compound	space group	system	theory	remark	result
V5HTe4	I4/m	-	DFT (PBEsol)	-	calculated bandgap 0.00 eV
Sr3(BO3)2 (strontium orthoborate)	R-3c, No. 167	-	r2SCAN meta-GGA	-	shear modulus G 20 GPa; modulus of elasticity 56 GPa
Pt2Ge3	Pnma	-	r2SCAN meta-GGA	-	V/N 17.6 Å³ per atom
ThCo3	Pnma	-	r2SCAN meta-GGA	-	incompressibility 114 GPa
Al10W3Zn5	P321, No. 150	-	r²SCAN+rVV10	-	V/N 14.9 Å³ per atom
sulvanite-type Cu3TaS4	P-43m	Hf on Ta's site	the study of a defect (r²SCAN, against HSE06's band edges)	-	defect formation energy E_f (E_F at midgap, most favorable chemical potentials) 0.52 eV
CuFS4Zn4	P2_13, No. 198	-	r2SCAN meta-GGA	-	shear modulus G 22 GPa; modulus of elasticity 60 GPa
RbHf2Zr3N6	P-6m2	-	r2SCAN meta-GGA	-	V/N 13.2 Å³ per atom
Cu3PS4	I-42m	-	r2SCAN meta-GGA	-	high-frequency dielectric constant ε_∞ (r2SCAN) 9.13
CuLa2N3 (114) surface	Immm, No. 71	differently terminated	r²SCAN+rVV10	-	E_surf 1.21 J m-2
WO2	P21	(023) surface	r²SCAN+U	may be polar	E_surf 1.76 J m-2
Al2InO6Sc (100) surface	Pmc2_1, No. 26	-	r2SCAN meta-GGA	-	E_surf 1.65 J m-2